Relaxed structures from a DFT study of randomly placed interstitial O atoms in Mo3Al (Pm-3n); 12.0 per 100 lattice sites

They can include metastable forms, forms that only their symmetry keeps from distorting, and reference structures, such as a clean host or a free molecule. Many lattices were held, and may come from another functional. Learned potentials proposed many of the starting structures, and made any amorphous part.

A periodic cell (48 Al, 144 Mo and 23 O atoms), relaxed in PBEsol with the lattice free:
215
Lattice="0.0359 -10.0577 -10.1006 -0.0247 -10.0326 10.0755 -15.0552 0.0084 0.0454" pbc="T T T"
Al -14.951 -10.052 -9.997
O -9.753 -10.671 -8.679
O -8.028 -8.829 -8.182
O -1.398 -11.781 -8.114
Mo -6.198 -10.061 -7.966
Mo -11.345 -10.038 -7.63
Mo -3.798 -9.926 -7.617
Mo -13.864 -10.05 -7.474
Mo -1.284 -9.864 -7.486
Al -2.814 -12.586 -7.429
Mo -8.774 -10.34 -6.973
O -11.559 -8.421 -6.472
Mo -0.167 -12.49 -6.367
Mo -4.896 -7.439 -6.429
Mo -5.129 -12.569 -6.308
Mo -14.975 -7.485 -6.25
Mo -9.958 -12.72 -6.242
Mo -9.887 -7.347 -6.21
O -11.915 -12.284 -6.112
O -7.003 -9.941 -6.096
Al -5.298 -10.155 -5.26
Mo -2.371 -8.627 -5.167
Al -14.993 -14.996 -5.071
Mo -7.486 -13.785 -5.061
Mo -2.374 -6.245 -5.09
Al -5.033 -15.009 -5.037
Mo -2.68 -13.691 -5.02
Mo -2.625 -11.255 -4.954
Al -0.131 -10.011 -5.023
Mo -12.477 -6.216 -4.951
Mo -7.429 -6.24 -4.955
Al -14.978 -5.041 -4.997
Mo -12.506 -13.888 -4.944
Mo -12.773 -8.822 -4.893
Mo -7.762 -11.423 -4.835
Al -10.19 -10.13 -4.81
Mo -7.749 -8.682 -4.753
Al -4.804 -5.264 -4.838
Mo -12.815 -11.22 -4.658
O -3.921 -9.595 -4.238
O -8.497 -15.323 -4.134
Mo -0.316 -12.598 -3.977
Mo -5.067 -7.761 -3.966
Mo -9.858 -7.366 -3.856
Mo -5.112 -12.577 -3.768
Mo -14.988 -7.506 -3.745
Mo -10.092 -12.601 -3.611
O -13.801 -11.847 -2.897
Mo -1.342 -15.029 -2.66
O -11.203 -8.2 -2.648
Al -2.347 -7.551 -2.641
Mo -13.692 -4.961 -2.568
Mo -1.134 -4.966 -2.569
Mo -13.822 -15.104 -2.52
Mo -3.836 -15.029 -2.482
Al -2.586 -12.582 -2.518
Mo -6.401 -10.127 -2.516
Mo -1.263 -10.023 -2.488
Mo -8.715 -4.985 -2.518
Mo -3.584 -4.975 -2.48
Mo -11.204 -4.95 -2.491
Al -12.453 -2.519 -2.488
Mo -11.285 -15.097 -2.37
Mo -6.233 -15.017 -2.433
Al -7.578 -12.595 -2.417
Mo -8.839 -10.128 -2.403
Al -7.664 -7.521 -2.434
Al -12.697 -7.332 -2.397
Mo -6.22 -5.055 -2.448
Al -2.444 -2.505 -2.435
Al -7.679 -17.645 -2.289
Al -2.61 -17.648 -2.267
Al -12.39 -12.762 -2.265
Mo -11.352 -10.162 -2.304
Mo -3.821 -10.181 -2.308
Mo -13.821 -9.889 -2.334
Mo -8.867 -15.033 -2.202
Al -12.495 -17.626 -2.058
Mo -5.254 -7.85 -1.626
O -3.446 -6.815 -1.381
Mo -5.046 -17.545 -1.252
Mo -5.08 -12.606 -1.28
Mo -0.042 -12.529 -1.3
Mo -14.945 -2.474 -1.251
Mo -9.972 -2.533 -1.256
Mo -4.967 -2.46 -1.308
Mo -14.968 -17.679 -1.152
Mo -10.014 -17.532 -1.165
Mo -14.988 -7.529 -1.219
Mo -10.016 -12.601 -1.116
Mo -10 -7.561 -1.126
O -5.657 -6.188 -0.561
Al -0.144 -15.249 -0.321
O -3.659 -9.885 -0.171
Al -14.81 -4.89 -0.218
Mo -7.383 -18.847 -0.076
Mo -2.519 -13.863 -0.078
Mo -2.365 -11.451 -0.1
Al -5.482 -10.11 -0.099
Mo -7.371 -1.268 -0.148
Mo -7.482 -16.272 0.018
Mo -2.522 -16.333 0.006
Mo -7.686 -11.363 0.044
Al -14.948 -10.087 0.023
Mo -7.71 -8.812 -0.026
Mo -2.12 -8.6 0.047
Mo -7.624 -6.203 0.025
Al -10.014 -5.06 -0.029
Mo -12.411 -3.793 -0.021
Mo -7.563 -3.712 -0.023
Mo -2.457 -3.701 -0.042
Mo -12.533 -1.299 0.011
Mo -2.456 -1.251 0.044
Mo -2.432 -18.841 0.053
Mo -12.422 -16.36 0.147
Al -5.017 -15.06 0.055
Mo -7.521 -13.828 0.088
Mo -12.489 -11.363 0.102
Al -10.095 -10.071 0.108
Mo -12.551 -8.813 0.129
Mo -12.457 -6.282 0.06
Mo -2.187 -6.125 0.087
Al -4.899 -4.695 0.105
Mo -12.492 -18.902 0.151
Al -10.042 -15.044 0.187
Mo -12.589 -13.885 0.151
O -14.534 -14.427 1.144
Mo -5.229 -7.413 1.058
Mo -14.884 -2.546 1.145
Mo -4.967 -17.513 1.212
Mo -5.014 -12.543 1.174
O -0.393 -5.701 1.216
Mo -10.04 -2.618 1.223
Mo -15.033 -17.644 1.323
Mo -9.911 -17.497 1.281
Mo -15.025 -12.476 1.273
Mo -14.861 -7.632 1.281
Mo -10.047 -7.536 1.326
Mo -5.077 -2.382 1.25
Mo -10.018 -12.568 1.356
Mo -3.863 -9.986 1.906
Mo -1.333 -10 2.155
Al -2.345 -12.653 2.419
Al -7.548 -7.59 2.374
O -3.872 -7.039 2.429
Al -12.635 -2.586 2.388
Al -12.627 -17.494 2.491
Al -2.451 -17.481 2.475
Mo -1.166 -15.054 2.487
Mo -3.625 -15.037 2.481
Al -7.504 -12.479 2.538
Mo -13.673 -10.073 2.495
Mo -8.779 -10.05 2.542
Mo -6.29 -9.99 2.46
Mo -11.306 -5.07 2.468
Mo -13.772 -5.047 2.505
Mo -8.837 -5.031 2.465
Mo -6.333 -4.984 2.482
Mo -3.834 -4.991 2.529
Al -7.534 -2.576 2.492
Al -7.375 -17.322 2.6
Mo -11.172 -15.068 2.631
Mo -8.671 -15.006 2.603
Mo -6.172 -14.936 2.595
Al -12.453 -12.546 2.607
Mo -11.229 -10.086 2.555
Al -12.459 -7.565 2.553
Al -2.223 -7.608 2.712
Mo -13.576 -15.071 2.799
Mo -1.439 -4.932 2.758
O -2.974 -11.139 3.334
Mo -4.788 -12.254 3.558
O -0.137 -9.581 3.703
Mo -9.977 -12.556 3.835
Mo -9.997 -7.562 3.809
Mo -14.927 -12.641 3.855
Mo -14.894 -7.549 3.904
Mo -5.176 -7.464 3.852
O -5.568 -13.821 4.539
Mo -7.449 -6.214 4.561
Mo -12.43 -9.015 4.909
Mo -12.537 -6.139 4.868
Mo -7.558 -11.288 5.049
Al -5.271 -9.984 4.961
Mo -7.606 -8.828 4.955
Mo -2.597 -6.035 5.012
Al -10.107 -5.076 5.032
Al -9.975 -14.973 5.091
Mo -12.474 -13.847 5.1
Mo -7.526 -13.813 5.108
Mo -2.352 -13.825 5.105
Mo -12.463 -11.386 5.067
Al -9.997 -10.084 5.054
Mo -2.244 -11.474 5.258
Al -14.924 -10.156 5.394
O -3.551 -9.984 5.419
Mo -2.27 -8.502 5.369
O -7.088 -7.271 6.215
Mo -14.963 -12.599 6.341
Mo -5.036 -12.601 6.313
Mo -9.987 -12.544 6.343
O -12.464 -7.563 6.254
Mo -10.341 -7.65 6.372
Mo -14.667 -7.599 6.397
Mo -5.076 -7.457 6.385
O -1.522 -6.96 6.53
Al -7.497 -12.563 7.537
Mo -8.754 -10.069 7.534
Mo -6.245 -10.079 7.542
Mo -3.735 -10.051 7.478
Mo -11.256 -10.105 7.573
Mo -13.724 -10.095 7.717
Mo -1.154 -10.081 7.689
Al -10.027 -9.956 9.867
Al -4.899 -9.98 9.935

A periodic cell (48 Al, 144 Mo and 23 O atoms), relaxed in PBEsol with the lattice free:
215
Lattice="5.0682 -10.0265 4.979 15.1383 4.9716 -0.016 -0.0466 5.0634 15.0837" pbc="T T T"
Al 0.138 -0.042 0.265
Mo 15.09 2.423 1.258
Mo 10.134 2.47 1.326
Mo 13.847 -0.064 2.346
Al 2.535 -2.511 2.421
Al 7.571 -2.524 2.422
Mo 6.35 -0.007 2.433
Mo 16.378 -0.041 2.375
Mo 1.385 -0.038 2.536
Mo 3.858 0.003 2.485
Mo 8.826 -0.038 2.503
Al 7.625 2.467 2.501
Mo 13.957 4.94 2.461
Mo 11.328 -0.086 2.593
Al 12.593 2.346 2.573
Mo 15.277 -2.784 3.495
Mo 5.061 -2.517 3.61
Mo 10.015 -2.524 3.716
Mo 5.184 2.534 3.689
Mo 15.205 2.531 3.698
Mo 10.055 2.455 3.791
O 14.04 4.354 4.392
Al 15.201 -0.215 4.614
Mo 7.57 -6.247 4.846
Mo 17.817 -1.357 4.825
Mo 7.72 -8.685 4.941
Al 10.332 -5.217 4.855
Al 15.2 -5.217 4.938
Al 5.038 -5.055 4.92
Mo 7.47 -3.798 4.851
Mo 2.596 -3.748 4.857
Mo 7.553 -1.253 4.907
Mo 12.198 -1.304 4.914
Al 5.133 -0.016 4.878
Mo 2.743 1.253 4.905
Mo 12.693 -6.269 5
Mo 12.824 -3.786 4.955
O 14.133 -1.95 4.951
Mo 2.588 -1.341 4.979
Al 9.928 0.038 5.027
Mo 12.452 1.132 5.031
Mo 7.563 1.255 4.954
Mo 7.619 3.766 5.001
Al 10.089 4.962 5.006
Mo 12.369 3.492 5.146
Mo 17.729 -3.821 5.196
Al 15.465 5.097 5.176
O 9.407 -3.802 5.364
O 14.231 0.55 5.85
O 16.14 -0.979 5.949
Mo 5.145 -2.613 6.061
Mo 4.979 -7.504 6.167
Mo 10.208 -7.512 6.195
Mo 15.431 -2.926 6.212
Mo 5.141 2.549 6.193
Mo 10.058 2.435 6.309
Mo 10.191 -2.29 6.396
Mo 15.076 2.371 6.359
O 2.768 -1.151 7.029
Mo 6.425 -4.907 7.33
O 14.136 -1.782 7.301
Mo 6.447 -0.051 7.291
Al 7.831 -7.583 7.356
Mo 9.033 -4.969 7.444
Al 7.632 -2.462 7.42
Mo 4.153 0.203 7.424
Al 7.672 2.591 7.374
Mo 11.477 -5.057 7.473
Mo 13.972 -5.118 7.495
Mo 3.729 -5.002 7.465
Al 2.336 -2.777 7.543
Al 2.75 2.452 7.5
Mo 8.795 4.906 7.514
Mo 16.45 -5.161 7.554
Al 12.556 -2.602 7.586
Al 17.726 -2.629 7.615
Mo 8.945 -0.061 7.583
Mo 11.376 0.047 7.603
Mo 1.288 0.107 7.627
Al 12.608 2.459 7.637
Mo 11.438 4.725 7.578
Mo 13.925 4.92 7.559
O 6.204 -6.878 7.665
Mo 16.422 -0.086 7.758
Mo 13.782 0.143 7.793
Mo 4.887 -2.77 8.39
O 6.716 1.58 8.488
Mo 5.011 2.72 8.746
Mo 15.218 -2.572 8.81
Mo 10.165 -2.451 8.844
Mo 0.408 2.449 8.816
Mo 10.101 2.492 8.795
Mo 15.139 2.525 8.829
Mo 4.826 -7.568 8.956
O 4.237 -1.04 9.31
O 6.51 -5.035 9.414
O 13.644 7.641 9.458
Mo 8.016 -6.401 9.795
Mo 17.802 -4.021 9.946
O 6.27 -2.483 9.861
Mo 2.607 1.274 9.925
Al 4.8 -5.012 10.037
Al 10.299 -4.981 9.953
Mo 7.918 -3.65 9.996
Mo 12.695 -3.735 10.021
Mo 17.559 -1.212 9.97
Mo 7.552 3.841 10.008
Mo 2.628 3.923 9.951
Al 10.013 5.018 9.994
Mo 12.61 -1.217 10.109
Mo 7.807 -1.14 10.056
Al 10.202 0.029 10.085
Al 15.094 0.112 10.103
Mo 12.591 1.274 10.117
Mo 17.573 1.295 10.089
Mo 12.565 3.739 10.058
Al 15.052 4.978 10.067
Mo 2.366 -1.181 10.217
Al 5.175 0.272 10.169
Mo 7.779 1.342 10.204
Mo 12.395 6.182 10.194
O 1.569 2.568 11.148
O 16.96 -2.709 11.204
Mo 5.207 -7.47 11.349
Mo 10.162 -2.465 11.285
Mo 4.821 -2.42 11.261
Mo 14.983 -2.246 11.277
Mo 10.193 2.438 11.29
Mo 15.06 2.525 11.313
Mo 5.138 2.68 11.279
Mo 14.673 7.583 11.291
O 7.003 -6.226 11.534
Mo 8.553 5.297 12.26
Mo 8.905 -4.91 12.4
Mo 11.351 4.933 12.402
Mo 11.353 -4.971 12.473
Al 12.551 -2.48 12.542
Al 7.609 -2.422 12.526
Mo 3.761 0.024 12.507
Mo 13.818 0.037 12.54
Mo 6.344 0.069 12.541
Mo 18.872 0.154 12.488
Al 2.815 2.508 12.457
Mo 16.333 4.906 12.535
Mo 6.242 5.106 12.479
Mo 3.824 5.15 12.494
O 15.317 -3.716 12.574
Mo 8.87 0.014 12.578
Mo 11.346 0.004 12.589
Mo 16.33 0.078 12.554
Al 12.632 2.492 12.585
Al 17.581 2.526 12.586
Al 7.57 2.552 12.562
Mo 13.819 4.997 12.583
Al 12.321 7.418 12.628
Mo 6.223 -4.752 12.65
Al 17.983 -2.507 12.653
O 9.689 3.762 12.773
O 1.54 3.134 13.606
Mo 5.046 -2.37 13.743
Mo 10.092 -2.458 13.766
Mo 15.086 2.548 13.754
Mo 5.137 2.618 13.771
Mo 14.806 7.34 13.756
Mo 15.021 -2.237 13.867
Mo 10.184 2.251 13.92
Mo 9.947 7.433 13.87
O 9.016 5.484 14.227
Al 5.071 -4.888 14.927
Al 5.265 0.092 14.94
Mo 2.243 1.532 14.914
Al 10.099 -4.89 14.953
Mo 12.568 -3.68 14.987
Mo 7.578 -3.648 14.966
Mo 7.594 -1.178 15
Mo 12.572 -1.207 15.022
Mo 17.226 -1.195 15.011
Al 14.945 0.155 15.014
Mo 17.595 1.242 14.979
Mo 7.63 1.329 15.028
Mo 17.531 3.702 15.011
Al 15.108 4.995 15.027
Al 5.079 5.105 15.024
Al 10.069 -0.078 15.097
Mo 12.525 1.261 15.071
Mo 12.626 3.721 15.07
Mo 7.531 3.811 15.076
Mo 2.66 3.973 15.142
Mo 12.555 6.193 15.119
Mo 7.43 6.413 15.115
Al 10.28 4.876 15.303
Mo 12.593 8.645 15.296
O 3.601 0.244 15.556
Mo 5.08 -2.48 16.196
Mo 15.118 2.513 16.233
Mo 10.061 -2.469 16.273
Mo 14.981 -2.443 16.312
Mo 5.066 2.663 16.277
Mo 10.062 2.467 16.356
Mo 18.852 -0.083 17.125
Mo 6.511 -4.796 17.335
Mo 16.286 0.006 17.314
Al 7.593 -2.398 17.467
Al 12.477 -2.35 17.522
Mo 3.816 -0.011 17.55
Mo 6.29 0.032 17.52
Mo 8.796 0.025 17.511
Mo 13.809 0.006 17.544
Mo 11.309 0.059 17.529
Al 12.553 2.497 17.522
Al 17.686 2.521 17.461
O 4.979 -4.581 18.62
Mo 5.106 -2.506 18.745
Mo 10.067 -2.468 18.774
O 17.709 -0.048 18.764

A periodic cell (48 Al, 144 Mo and 23 O atoms), relaxed in PBEsol with the lattice free:
215
Lattice="0.0377 -10.0828 -10.0305 0.0801 -10.0681 10.0155 -15.078 -4.949 -0.0357" pbc="T T T"
O -3.855 -11.224 -8.917
Mo -5.178 -12.781 -8.72
Mo -10.354 -12.725 -8.665
O -12.211 -13.817 -8.239
Mo -11.067 -15.463 -7.775
Al -2.217 -12.774 -7.768
Mo -8.705 -15.238 -7.6
Al -7.684 -12.683 -7.6
Mo -1.036 -10.171 -7.47
Mo -6.462 -10.08 -7.51
Mo -13.802 -15.161 -7.431
Al -12.729 -12.278 -7.421
Mo -3.835 -10.133 -7.172
O -3.284 -12.079 -6.494
Mo -5.248 -12.682 -6.427
Mo -14.944 -17.57 -6.334
Mo -10.087 -12.524 -6.178
O -11.136 -14.335 -6.09
Mo -14.902 -12.555 -6.055
O -4.146 -8.749 -5.501
Mo -7.61 -14 -5.181
Mo -2.651 -13.666 -5.158
Mo -7.71 -11.273 -5.229
Mo -7.476 -16.403 -5.075
Al -4.971 -15.112 -5.089
Al -10.112 -10.039 -5.064
Mo -7.671 -8.821 -5.096
Mo -12.539 -16.345 -5.049
Al -9.939 -15.211 -5.004
Al -14.932 -15.051 -5
Mo -12.573 -11.255 -4.951
Al -14.992 -9.951 -4.991
Mo -2.317 -6.243 -4.971
Mo -12.613 -18.703 -4.923
Al -5.224 -10.167 -4.937
Mo -12.578 -13.718 -4.827
Mo -2.343 -11.201 -4.817
Mo -2.241 -8.824 -4.85
O -1.285 -14.911 -4.464
O -6.756 -12.596 -4.009
Mo -10.061 -7.54 -3.874
Mo -5.049 -7.53 -3.874
Mo -14.98 -17.499 -3.828
Mo -4.99 -17.548 -3.781
Mo -9.962 -17.578 -3.737
Mo -4.778 -12.603 -3.711
Mo -15.003 -12.497 -3.666
Mo -10.073 -12.499 -3.719
Mo -13.705 -20.062 -2.551
Al -7.467 -17.58 -2.557
Mo -8.762 -15.073 -2.55
Mo -6.147 -15.146 -2.568
Mo -11.241 -15.04 -2.557
Mo -3.718 -15.038 -2.566
Mo -3.666 -10.178 -2.555
Mo -11.3 -10.001 -2.585
Mo -8.767 -10.031 -2.616
Al -12.509 -7.512 -2.585
Al -7.557 -7.531 -2.639
Al -2.389 -7.443 -2.564
Mo -3.692 -5.054 -2.567
Mo -6.24 -5.035 -2.561
Mo -11.237 -20.013 -2.5
Mo -8.734 -20.031 -2.509
Al -12.484 -17.511 -2.513
Al -2.406 -17.369 -2.47
Mo -1.08 -15.097 -2.475
Mo -13.746 -15.016 -2.533
Al -2.37 -12.585 -2.477
Al -12.557 -12.509 -2.474
Mo -13.783 -9.999 -2.517
Mo -6.257 -10.012 -2.548
Mo -1.094 -10.049 -2.51
Mo -1.194 -5.03 -2.513
Al -7.615 -12.515 -2.449
Mo -9.981 -7.54 -1.456
Mo -5.143 -7.317 -1.507
Mo -14.966 -17.743 -1.448
O -3.418 -8.413 -1.434
Mo -14.918 -22.502 -1.349
Mo -10.019 -17.597 -1.3
Mo -4.93 -17.554 -1.325
Mo -4.873 -12.599 -1.293
Mo -10.103 -12.5 -1.33
Mo -14.985 -7.541 -1.324
Mo 0.026 -7.501 -1.215
O -8.634 -15.002 -0.552
Mo -12.275 -23.91 -0.287
Al -9.832 -9.848 -0.254
Al -9.96 -4.713 -0.273
Mo -7.173 -21.342 -0.199
Mo -12.492 -21.26 -0.08
Al -10.086 -19.964 -0.063
Mo -2.285 -18.863 -0.114
Mo -7.424 -18.831 -0.072
Mo -7.326 -16.456 -0.087
Mo -2.394 -16.323 -0.096
Al -4.893 -15.067 -0.072
Mo -7.221 -13.686 -0.1
O -0.342 -11.42 -0.072
Mo -7.391 -11.291 -0.087
Mo -12.676 -11.244 -0.09
Mo -12.551 -8.762 -0.111
Mo -7.38 -8.835 -0.076
O -5.371 -8.674 -0.088
Mo -12.543 -6.336 -0.121
Mo -7.503 -6.229 -0.085
Al -14.994 -5.091 -0.097
Mo -7.46 -3.787 -0.094
Mo -2.491 -3.831 -0.091
Mo -2.241 -1.262 -0.113
Mo -12.52 -18.807 -0.021
Mo -12.522 -16.351 -0.015
Al -10.275 -15.135 0.03
Al 0.087 -15.09 0.021
Mo -2.419 -13.861 -0.028
Mo -12.524 -13.809 -0.044
Mo -2.349 -11.295 0.03
Mo -2.446 -6.251 0.043
Al -4.971 -5.065 -0.037
Al 0.003 -5.012 -0.015
Al -14.887 -14.72 0.063
Al -4.825 -10.347 0.05
O -9.513 -6.373 0.107
O -14.181 -23.617 0.249
Mo -2.293 -8.833 0.177
Al -4.757 -19.86 0.333
O -10.719 -11.262 0.358
O -9.067 -21.379 0.54
Mo -10.05 -17.593 1.189
Mo -5.013 -17.472 1.169
Mo -4.851 -12.633 1.242
Mo -14.961 -7.487 1.176
Mo 0.032 -7.484 1.291
Mo -14.971 -17.632 1.356
Mo -0.037 -17.336 1.42
Mo -9.941 -12.827 1.396
Mo -9.996 -7.834 1.369
Mo -4.996 -7.35 1.359
Al -2.458 -18.041 2.226
Mo -11.249 -10.237 2.166
Al -7.304 -12.606 2.301
Mo -8.837 -20.16 2.416
Al -7.636 -17.659 2.354
Mo -8.685 -15.179 2.442
Mo -3.627 -14.951 2.411
Mo -8.682 -10.056 2.427
Mo -6.351 -10.078 2.373
Mo -13.797 -10.025 2.375
Mo -3.519 -10.018 2.447
Al -12.549 -7.597 2.419
Mo -1.211 -5.081 2.433
Mo -11.314 -20.061 2.499
Mo -13.756 -19.971 2.496
Al -12.492 -17.54 2.486
Mo -13.712 -15.06 2.511
Mo -11.243 -15.082 2.482
Mo -6.233 -15.101 2.454
Mo -1.218 -14.917 2.509
Al -12.606 -12.598 2.462
Al -2.393 -12.481 2.523
Al -7.512 -7.576 2.481
Al -2.457 -7.507 2.522
Mo -6.289 -5.11 2.473
Mo -3.757 -5.048 2.453
Mo -1.105 -10.04 2.623
O -3.736 -16.94 2.795
O -1.342 -16.876 2.997
Mo -10.129 -12.611 3.646
Mo -10.009 -17.666 3.681
Mo -5.449 -17.587 3.663
Mo -4.829 -12.713 3.69
Mo -15.021 -12.524 3.717
O -4.989 -9.545 3.735
Mo -14.964 -17.544 3.771
Mo -10.052 -7.645 3.82
Mo -4.988 -7.531 3.787
O -8.126 -12.589 3.894
O -11.18 -9.57 4.062
Al -10.075 -15.263 4.835
Al -14.8 -10.095 4.824
Mo -7.415 -16.398 4.893
Mo -7.115 -13.973 4.928
Mo -12.439 -11.302 4.932
Mo -12.469 -18.803 4.976
Mo -12.494 -16.329 4.972
Al -4.794 -15.183 4.979
Al -14.929 -15.046 4.974
Mo -12.471 -13.783 4.959
Mo -2.348 -13.846 5.012
Mo -2.355 -11.394 5.038
Mo -7.521 -8.765 5.036
Mo -2.336 -8.787 4.982
Mo -2.551 -6.344 4.975
Mo -7.442 -11.172 5.149
Al -9.843 -10.085 5.139
Al -4.873 -10.298 5.305
O -9.065 -13.98 5.588
Mo -14.942 -17.556 6.243
Mo -4.871 -12.734 6.219
Mo -14.901 -12.535 6.195
Mo -10.065 -12.39 6.354
O -2.395 -8.953 6.983
Mo -8.673 -15.07 7.328
Mo -13.638 -15.081 7.405
Mo -11.227 -15.06 7.434
Al -12.47 -12.461 7.429
Al -7.416 -12.56 7.46
Al -2.359 -12.617 7.479
Mo -0.969 -10.251 7.5
Mo -6.328 -9.968 7.473
Mo -3.749 -10.234 7.641
Mo -4.852 -12.819 8.648
Mo -9.928 -12.377 8.713
O -5.214 -10.856 8.995
